Calculated properties

Task: estimate the r2SCAN result for the point defect Re(In) in wolframite-type indium orthovanadate [P2/c] (1-in-4 replacement).
Answer: unit cell dimension a 4.647 Å, b-axis length 5.613 Å, lattice constant c 4.979 Å, doped-site bond distance d_avg, averaged over the 6 nearest neighbours 1.981 Å and relative variation of the volume per atom -1.473 %